First-principles data

* SnH2F2 (space group #15): r2SCAN+D3(BJ) mass per unit volume 4.247 g/cm3, mean nearest-neighbour (NN) spacing 1.839 Å, c 6.900 Å, β angle of the conventional unit cell 103.6 deg
* MgPb2Sn2Te5 (space group #160): DFT-r2SCAN mass per unit volume 6.775 g/cm3, mean nearest-neighbour (NN) spacing 3.146 Å, a-axis length 4.494 Å, c 55.25 Å, mean Te-site bond distance (CN = 6) 3.184 Å
* Fe3Cu (space group #221): DFT-PBEsol mass per unit volume 8.826 g/cm3, mean nearest-neighbour (NN) spacing 2.486 Å, a-axis length 3.516 Å, mean Cu-site bond distance (CN = 8) 2.486 Å
* Na2Ga2S3Se (space group #160): r2SCAN+D3(BJ) mass per unit volume 2.979 g/cm3, mean nearest-neighbour (NN) spacing 2.484 Å, a-axis length 3.791 Å, c 48.45 Å, mean Na-site bond distance (CN = 4) 2.790 Å
* Hf4Ru8SnGe3 (space group Pm-3m): DFT-r2SCAN mass per unit volume 12.58 g/cm3, mean nearest-neighbour (NN) spacing 2.694 Å, a-axis length 6.260 Å, mean Hf-site bond distance (CN = 8) 2.711 Å
* Rh2CoRuAl4 (space group #166): DFT-r2SCAN mass per unit volume 7.714 g/cm3, mean nearest-neighbour (NN) spacing 2.512 Å, a-axis length 4.161 Å, c 20.40 Å, mean Ru-site bond distance (CN = 14) 2.735 Å
* FeI3 (space group #12): r2SCAN+rVV10 mass per unit volume 5.168 g/cm3, mean nearest-neighbour (NN) spacing 2.766 Å, a-axis length 6.961 Å, cell length b 12.05 Å, c 7.069 Å, β angle of the conventional unit cell 108.8 deg
* HfZrCuAuSn4 (space group #25): DFT-r2SCAN mass per unit volume 10.11 g/cm3, mean nearest-neighbour (NN) spacing 2.863 Å, a-axis length 4.168 Å, cell length b 4.169 Å, c 9.504 Å, mean Au-site bond distance (CN = 12) 2.968 Å